Compound	Space group	Theory	Remark	ΔE_mix vs. Pm In5GaAs3Sb3 and Pm In5GaP3Sb3 [meV per atom]
GaIn5AsP2Sb3	Pm, no. 6	PBE+D4	doubtful: it includes the strain energy of another functional's geometry	4.104